HSE predicts that interstitial nitrogen (N_{i}) in amorphous Al50N50 (remark: this method missed its lab check in oxides; a learned potential made the glass; only 3 of 6 sites gave a value) has a standard deviation over sites of the vertical level above valence band (charge -2 to -1) of 0.22 eV. r²SCAN predicts that Sr5Sn2Bi (I4/mcm) has a magnetic moment of 0.00 μB per atom. r²SCAN predicts that La3Ga5O12 (Ia-3d) (for T = 300 K) has a lattice thermal conductivity of 7.0 W/(m K), a lattice thermal conductivity in 100 nm grains of 3.1 W/(m K) and a lattice thermal diffusivity of 2.7 mm²/s. r²SCAN predicts that CaH2P2O7 (C2/c) (at 300 K) has a four phonon percent of heat carrying phonons scattering of 8 and a tunnelling percent of conductivity of 10. r2SCAN with HSE06 band edges predicts that tantalum on the titanium site (Ta_{Ti}) in BaTiO3 (C222_1) (4a (0.03, 0, 0), allowed μ_i giving the lowest defect ΔH_f) (remark: further charges may be stable) has a formation energy with Fermi level at valence band top (charge 0) of 0.27 eV. r²SCAN gives AgBiZrS4 (Imma) a hole polaron mass of 0.72 m_e. HSE predicts that DyVO3 (P2_1/c) (remark: 4f moments left out) has a sizes of the largest moments within atomic spheres (V) of 1.50 μB. Experiment gives DyVO3 (distorted perovskite, Pnma) an ordered moment of 1.2 μB (for V, 4.2 K, neutron diffraction). r²SCAN predicts that Nb2Mn3Ir (C2) has a states at the Fermi level per eV per atom of its element (Nb 4d) of 1.23, a states at the Fermi level per eV per atom of its element (Mn 3d) of 0.63 and a states at the Fermi level per eV per atom of its element (Ir 5d) of 0.38. r²SCAN predicts that amorphous Fe66B34 (remark: a learned potential made the glass) has a Young's modulus of 214.342 GPa. r2SCAN with HSE06 band edges predicts that a missing oxygen atom (V_{O}) in La2ScAlO6 (P2_1/c) (reduced coordinates (0.19, 0.01, 0.26), position 4e) has a unpaired electrons (charge -2) of 2. r2SCAN+rVV10 predicts that CePuPBr2 (P3m1) has a wavelength (dip in reflectance) of 650 nm and a reflectance (dip in reflectance) of 15 %. r2SCAN+rVV10 gives ordered CdTe0.5S0.5 (R3m) a rms displacement along one axis at 0 K (Cd) of 0.049 Å, a rms displacement along one axis at 0 K (Te) of 0.044 Å and a rms displacement along one axis at 0 K (S) of 0.055 Å.